Be2TeO (Cmmm, orthorhombic) by GGA-PBEsol (remark: doubtful: the cell and its end members may not have kept one structure) => energy relative to the composition-weighted average of BeO and BeTe in their P42/mnm forms 391.4 meV atom⁻¹